According to PET-OMat-S (machine-learned potential), NbCo2 (Fd-3m) (-0.5% biaxial strain in the (111) plane) has a strain energy Es of 0.814 meV/atom and an average in-plane stress (tensile positive) of -2.126 GPa.
According to PET-OMAD-S (machine-learned potential), Au2CuSn3 (Cmc2_1) (+1% biaxial strain in the (001) plane) has a strain energy Es of 1.721 meV/atom and an average in-plane stress (tensile positive) of 1.299 GPa.
According to DFT (PBE), GeSi3O8 (Immm) (+1.5% biaxial strain in the (001) plane) has a strain energy Es of 8.511 meV/atom and an average in-plane stress (tensile positive) of 10.19 GPa.
According to SevenNet-l3i5 (machine-learned potential), bismuth nickelate (R3c) (+3% biaxial strain in the (11-20) plane) has a strain energy Es of 11.15 meV/atom and an average in-plane stress (tensile positive) of 4.636 GPa.
According to GFN1-xTB (tight binding), Bi3Te2Se (P3m1) (+1% biaxial strain in the (0001) plane) has a strain energy Es of 0.993 meV/atom and an average in-plane stress (tensile positive) of 0.532 GPa.
At the r2SCAN+D3(BJ) level, SiO2 (P6222) (+0.75% uniaxial strain along [1-100]) shows a strain energy Es of 0.250 meV/atom and a uniaxial normal stress (compression negative) of 1.000 GPa.
At the Buckingham (force field) level, TiO2(B) (C2/m) (+3.6% uniaxial strain along [010]) shows a strain energy Es of 13.17 meV/atom and a uniaxial normal stress (compression negative) of 9.493 GPa.
According to PET-OMat-S+D3(BJ) (machine-learned potential), magnesium arsenide (Pn-3m) (+1.6% biaxial strain in the (001) plane) has a strain energy Es of 3.879 meV/atom and an average in-plane stress (tensile positive) of 1.647 GPa.
At the SevenNet-l3i5 (machine-learned potential) level, RuCo3NiSi10 (Imm2) (+3% biaxial strain in the (001) plane) (remark: doubtful: it relaxed to a cell whose proportions differ from the given one's by over 8%) shows a strain energy Es of 5.032 meV/atom and an average in-plane stress (tensile positive) of 1.672 GPa.
According to r2SCAN meta-GGA, WTi3Si2Ge2 (Pm) (-3.6% biaxial strain in the (001) plane, other dimensions held) has a strain energy Es of 43.12 meV/atom and an average in-plane stress (tensile positive) of -13.30 GPa.
At the r2SCAN meta-GGA level, an isolated sheet of Sb2Ge3O9 (+1.5% uniaxial strain in its plane, at right angles to a shortest lattice vector) shows a strain energy Es of 0.343 meV/atom and a uniaxial stress (tension positive) of 0.318 N/m.
According to rigid-ion Morse (force field), Zn2SnGeO6 (R3) (-1.5% biaxial strain in the (0001) plane) has a strain energy Es of 5.873 meV/atom and an average in-plane stress (tensile positive) of -6.258 GPa.
At the MACE-MPA-0 (machine-learned potential) level, MgZnO2 (P-4m2) (-1.2% biaxial strain in the (001) plane) shows a strain energy Es of 1.170 meV/atom and an average in-plane stress (tensile positive) of -1.318 GPa.
At the PBE+D3(BJ) level, 1T-HfS2 (P-3m1) (+1% biaxial strain in the (0001) plane, other dimensions held) shows a strain energy Es of 1.712 meV/atom and an average in-plane stress (tensile positive) of 1.665 GPa.
According to DFT (PBE), In2Ga2SeTe3 (Fmm2) (+4.5% uniaxial strain along [010], other dimensions held) has a strain energy Es of 5.470 meV/atom and a uniaxial normal stress (compression negative) of 1.263 GPa.
According to r2SCAN meta-GGA, Bi4O4TeSe (Cmmm) (-1% uniaxial strain along [010]) has a strain energy Es of 0.747 meV/atom and a uniaxial normal stress (compression negative) of -1.017 GPa.
According to DFT (PBEsol), Si2GeO6 (C222) (+1.2% biaxial strain in the (100) plane) has a strain energy Es of 1.993 meV/atom and an average in-plane stress (tensile positive) of 1.926 GPa.
According to r2SCAN meta-GGA, Ru4GeSi3 (R3) (-3% biaxial strain in the (0001) plane) has a strain energy Es of 35.96 meV/atom and an average in-plane stress (tensile positive) of -14.79 GPa.
According to PET-OMat-S (machine-learned potential), Fe3Ge (Pm-3m) (-1.5% uniaxial strain along [110], other dimensions held) has a strain energy Es of 2.355 meV/atom and a uniaxial normal stress (compression negative) of -4.309 GPa.
At the MACE-MPA-0 (machine-learned potential) level, MgSnAs2 (R3m) (+3% uniaxial strain along [0001], other dimensions held) shows a strain energy Es of 4.256 meV/atom and a uniaxial normal stress (compression negative) of 1.545 GPa.
At the PET-MAD-S 1.6 (machine-learned potential) level, Pb4S2SeTe (P2/m) (-1% biaxial strain in the (001) plane) shows a strain energy Es of 1.150 meV/atom and an average in-plane stress (tensile positive) of -0.616 GPa.
At the RPBE level, BaCu2S2 (I4/mmm) (+2% uniaxial strain along [100]) shows a strain energy Es of 2.304 meV/atom and a uniaxial normal stress (compression negative) of 1.873 GPa.
According to DFT (PBE), Pb2SnSe2Te (I4mm) (-2.25% uniaxial strain along [100], other dimensions held) has a strain energy Es of 3.854 meV/atom and a uniaxial normal stress (compression negative) of -1.773 GPa.
At the DFT (PBEsol) level, alpha-GeTe (R3m) (-1.2% uniaxial strain along [0001]) shows a strain energy Es of 0.625 meV/atom and a uniaxial normal stress (compression negative) of -0.589 GPa.
At the EAM (force field) level, NiAl2 (P21/m) (+1.12% shear strain between [100] and [010]) shows a strain energy Es of 0.321 meV/atom and a shearing stress of 0.684 GPa.
At the WC level, an isolated sheet of HfZrTiSe6 (-0.75% biaxial strain in its plane) shows a strain energy Es of 1.728 meV/atom and a mean in-plane 2D stress (positive = tensile) of -0.481 N/m.
At the PET-OMAD-S (machine-learned potential) level, CoCuTe4 (P2_1/c) (+1.5% biaxial strain in the (001) plane) shows a strain energy Es of 3.757 meV/atom and an average in-plane stress (tensile positive) of 1.812 GPa.
According to DFT (PBEsol), PtCu4 (R-3m) (+1.5% biaxial strain in the (0001) plane) (remark: doubtful) has a strain energy Es of 5.864 meV/atom.
According to rVV10, Sb2SSeTe (R3m) (+0.75% biaxial strain in the (0001) plane) has a strain energy Es of 0.798 meV/atom and an average in-plane stress (tensile positive) of 0.591 GPa.
According to DFT (PBE), Pb8S2Se3Te3 (Pmm2) (+2% uniaxial strain along [001]) has a strain energy Es of 1.451 meV/atom and a uniaxial normal stress (compression negative) of 0.650 GPa.
According to PET-OMAD-S (machine-learned potential), Cd3ZnS4 (P3m1) (-1.2% biaxial strain in the (0001) plane) has a strain energy Es of 2.162 meV/atom and an average in-plane stress (tensile positive) of -1.234 GPa.
At the DFT (PBE) level, SnGe2 (P-6m2) (+2% biaxial strain in the (0001) plane, other dimensions held) shows a strain energy Es of 7.573 meV/atom and an average in-plane stress (tensile positive) of 2.219 GPa.